1. C2H6 on fluorinated m-ZrO2(-111), surface F density 18.0 × 10¹⁴ cm⁻², non-dissociative adsorption, θ = 0.75 nm⁻²: r2SCAN+rVV10 (remark: the surface is metastable, as it has a lower form) deformation energy of the substrate 0.02 eV, E_def(adsorbate) 0.01 eV, interaction energy of the deformed adsorbate and surface -0.30 eV, nonlocal dispersion component of E_ads -0.19 eV
2. Ca-substituted polar orthorhombic Hf0.5Zr0.5O2 with Ca on 3.12% of cation sites and 1.56% of the O sites vacant to compensate it, in-plane cell vectors of the polar phase's (001) plane scaled by +1% biaxial strain, own orientation of lowest energy, one special quasi-random Zr16Hf15CaO63 cell: DFT (r2SCAN) (remark: not checked against measurements) calculated bandgap (counting any defect levels) 4.0 eV